G0W0 from r²SCAN run on ordered In0.75Al0.25Sb (P-43m) finished: G0W0 Fermi surface complexity factor for holes = 2.0, G₀W₀ quasiparticle hole mass in the direction of smallest mass = 0.36 m_0, mh* (G0W0, heaviest direction) = 0.36 m_0, assured Nv*K* for holes from single-shot GW = 2.0, assured hole DOS mass mdh from single-shot GW = 0.57 m_0
G0W0 from r²SCAN run on wurtzite InAs (P63mc) finished: G0W0 Fermi surface complexity factor for holes = 0.7, G₀W₀ quasiparticle hole mass in the direction of smallest mass = 0.42 m_0, mh* (G0W0, heaviest direction) = 0.76 m_0, assured Nv*K* for holes from single-shot GW = 0.7, assured hole DOS mass mdh from single-shot GW = 0.40 m_0
G0W0 from r²SCAN run on ScInTe3 (Cmc21) finished: G0W0 Fermi surface complexity factor for holes = 1.2, G₀W₀ quasiparticle hole mass in the direction of smallest mass = 0.27 m_0, mh* (G0W0, heaviest direction) = 1.97 m_0, assured Nv*K* for holes from single-shot GW = 1.2, assured hole DOS mass mdh from single-shot GW = 0.56 m_0
G0W0 from r²SCAN run on Al1 O6 Y3 (R-3) finished: G0W0 Fermi surface complexity factor for holes = 4.2, G₀W₀ quasiparticle hole mass in the direction of smallest mass = 1.81 m_0, mh* (G0W0, heaviest direction) = 2.45 m_0, assured Nv*K* for holes from single-shot GW = 4.2, assured hole DOS mass mdh from single-shot GW = 5.73 m_0
G0W0 from r²SCAN run on Sb2 Sn2 Te5 (P-3m1) finished: G0W0 Fermi surface complexity factor for holes = 7.3, G₀W₀ quasiparticle hole mass in the direction of smallest mass = 0.23 m_0, mh* (G0W0, heaviest direction) = 2.69 m_0, assured Nv*K* for holes from single-shot GW = 7.3, assured hole DOS mass mdh from single-shot GW = 1.22 m_0
G0W0 from r²SCAN run on Ac1 O3 Tl1 (P2_1/m) finished: G0W0 Fermi surface complexity factor for holes = 3.2, G₀W₀ quasiparticle hole mass in the direction of smallest mass = 1.47 m_0, mh* (G0W0, heaviest direction) = 18.1 m_0, assured Nv*K* for holes from single-shot GW = 3.2, assured hole DOS mass mdh from single-shot GW = 4.45 m_0
G0W0 from r²SCAN run on Ga3 O14 Pb3 Sb1 Si2 (P321) finished: G0W0 Fermi surface complexity factor for holes = 1.2, G₀W₀ quasiparticle hole mass in the direction of smallest mass = 1.50 m_0, mh* (G0W0, heaviest direction) = 1.74 m_0, assured Nv*K* for holes from single-shot GW = 1.2, assured hole DOS mass mdh from single-shot GW = 1.88 m_0
G0W0 from r²SCAN run on ordered Ga0.75Al0.25Sb (P-43m) finished: G0W0 Fermi surface complexity factor for holes = 2.0, G₀W₀ quasiparticle hole mass in the direction of smallest mass = 0.31 m_0, mh* (G0W0, heaviest direction) = 0.31 m_0, assured Nv*K* for holes from single-shot GW = 2.0, assured hole DOS mass mdh from single-shot GW = 0.50 m_0
G0W0 from r²SCAN run on Cd3 Se1 Te2 (Cc) finished: G0W0 Fermi surface complexity factor for holes = 1.3, G₀W₀ quasiparticle hole mass in the direction of smallest mass = 0.42 m_0, mh* (G0W0, heaviest direction) = 0.63 m_0, assured Nv*K* for holes from single-shot GW = 1.3, assured hole DOS mass mdh from single-shot GW = 0.62 m_0
G0W0 from r²SCAN run on LiScO2 (I41/amd) finished: G0W0 Fermi surface complexity factor for holes = 5.5, G₀W₀ quasiparticle hole mass in the direction of smallest mass = 1.41 m_0, mh* (G0W0, heaviest direction) = 2.68 m_0, assured Nv*K* for holes from single-shot GW = 1.6, assured hole DOS mass mdh from single-shot GW = 2.85 m_0
G0W0 from r²SCAN run on Bi2WO6 (BWO) (Aea2) finished: G0W0 Fermi surface complexity factor for holes = 1.0, G₀W₀ quasiparticle hole mass in the direction of smallest mass = 1.90 m_0, mh* (G0W0, heaviest direction) = 6.98 m_0, assured Nv*K* for holes from single-shot GW = 1.0, assured hole DOS mass mdh from single-shot GW = 3.52 m_0
G0W0 from r²SCAN run on chalcopyrite silver gallium telluride finished: G0W0 Fermi surface complexity factor for holes = 0.9, G₀W₀ quasiparticle hole mass in the direction of smallest mass = 0.23 m_0, mh* (G0W0, heaviest direction) = 0.49 m_0, assured Nv*K* for holes from single-shot GW = 0.9, assured hole DOS mass mdh from single-shot GW = 0.34 m_0
G0W0 from r²SCAN run on Ag2BeGeS4 (I-4) finished: G0W0 Fermi surface complexity factor for holes = 1.9, G₀W₀ quasiparticle hole mass in the direction of smallest mass = 1.07 m_0, mh* (G0W0, heaviest direction) = 1.26 m_0, assured Nv*K* for holes from single-shot GW = 1.3, assured hole DOS mass mdh from single-shot GW = 1.23 m_0
G0W0 from r²SCAN run on AlAsO4 (aluminium arsenate) (I-4) finished: G0W0 Fermi surface complexity factor for holes = 3.1, G₀W₀ quasiparticle hole mass in the direction of smallest mass = 13.59 m_0, mh* (G0W0, heaviest direction) = 18.82 m_0, assured Nv*K* for holes from single-shot GW = 1.7, assured hole DOS mass mdh from single-shot GW = 13.55 m_0
G0W0 from r²SCAN run on BiRhTe (P213) finished: G0W0 Fermi surface complexity factor for holes = 6.2, G₀W₀ quasiparticle hole mass in the direction of smallest mass = 0.41 m_0, mh* (G0W0, heaviest direction) = 0.41 m_0, assured Nv*K* for holes from single-shot GW = 6.2, assured hole DOS mass mdh from single-shot GW = 1.39 m_0
G0W0 from r²SCAN run on As3 In5 Se3 (Pmm2) finished: G0W0 Fermi surface complexity factor for holes = 2.3, G₀W₀ quasiparticle hole mass in the direction of smallest mass = 0.41 m_0, assured Nv*K* for holes from single-shot GW = 2.3, assured hole DOS mass mdh from single-shot GW = 1.87 m_0
G0W0 from r²SCAN run on In1 Na1 S2 (R-3m) finished: G0W0 Fermi surface complexity factor for holes = 13.1, G₀W₀ quasiparticle hole mass in the direction of smallest mass = 0.64 m_0, mh* (G0W0, heaviest direction) = 4.80 m_0, assured Nv*K* for holes from single-shot GW = 13.1, assured hole DOS mass mdh from single-shot GW = 4.97 m_0
G0W0 from r²SCAN run on Ag1 As1 In2 Te2 (I-4m2) finished: G0W0 Fermi surface complexity factor for holes = 0.6, G₀W₀ quasiparticle hole mass in the direction of smallest mass = 0.33 m_0, mh* (G0W0, heaviest direction) = 0.58 m_0, assured Nv*K* for holes from single-shot GW = 0.6, assured hole DOS mass mdh from single-shot GW = 0.27 m_0
G0W0 from r²SCAN run on Bi1 Ca1 K1 (P4/nmm) finished: G0W0 Fermi surface complexity factor for holes = 2.8, G₀W₀ quasiparticle hole mass in the direction of smallest mass = 1.69 m_0, mh* (G0W0, heaviest direction) = 6.01 m_0, assured Nv*K* for holes from single-shot GW = 1.5, assured hole DOS mass mdh from single-shot GW = 2.19 m_0
G0W0 from r²SCAN run on Li2SrSnO4 (I-42m) finished: G0W0 Fermi surface complexity factor for holes = 1.0, G₀W₀ quasiparticle hole mass in the direction of smallest mass = 2.62 m_0, mh* (G0W0, heaviest direction) = 4.77 m_0, assured Nv*K* for holes from single-shot GW = 0.9, assured hole DOS mass mdh from single-shot GW = 2.56 m_0
G0W0 from r²SCAN run on langasite-type SNGS finished: G0W0 Fermi surface complexity factor for holes = 5.0, G₀W₀ quasiparticle hole mass in the direction of smallest mass = 1.10 m_0, mh* (G0W0, heaviest direction) = 18.5 m_0, assured Nv*K* for holes from single-shot GW = 2.6, assured hole DOS mass mdh from single-shot GW = 5.71 m_0
G0W0 from r²SCAN run on ordered Ga0.25Al0.75As (P-43m) finished: G0W0 Fermi surface complexity factor for holes = 2.1, G₀W₀ quasiparticle hole mass in the direction of smallest mass = 0.52 m_0, mh* (G0W0, heaviest direction) = 0.52 m_0, assured Nv*K* for holes from single-shot GW = 2.1, assured hole DOS mass mdh from single-shot GW = 0.85 m_0
G0W0 from r²SCAN run on CaSc2O4 (calcium scandate) (Pnma) finished: G0W0 Fermi surface complexity factor for holes = 1.4, G₀W₀ quasiparticle hole mass in the direction of smallest mass = 1.54 m_0, mh* (G0W0, heaviest direction) = 4.55 m_0, assured Nv*K* for holes from single-shot GW = 1.4, assured hole DOS mass mdh from single-shot GW = 2.73 m_0